Computed values

A (110)-oriented surface of vanadium nickel silicide (VNiSi) [F-43m, No. 216] (5.7 Å thick film) was studied in AM05, where its net magnetization equals 0.08 μB/atom. A sheet of Fe2STe [P21/m] (1 layer) was studied in LDA, where its net magnetization equals 0.25 μB/atom. Within LDA, a (110)-oriented surface of MnFeCo2 intermetallic [P4mm, No. 99] (3.4 Å thick film) is found to have a net magnetization of 2.35 μB/atom. Within r2SCAN, CePd2Ga2 intermetallic [P4/nmm, No. 129] is found to have a net magnetization of 0.20 μB/atom. A (100)-oriented surface of C38-type MnAlGe (7.7 Å thick film) was studied in PBEsol, where its net magnetization equals 0.78 μB/atom. A (110)-oriented surface of L10 CoNi [P4/mmm, No. 123] (8.6 Å thick film) was studied in PBEsol, where its net magnetization equals 1.25 μB/atom. A sheet of CdCl2-type NiCl2 (2 ML) was studied in LDA, where its net magnetization equals 0.67 μB/atom. Within PBE, a (101)-oriented surface of lanthanum cobalt arsenide (LaCo2As2) [I4/mmm, No. 139] (11.4 Å thick film) is found to have a net magnetization of 0.18 μB/atom.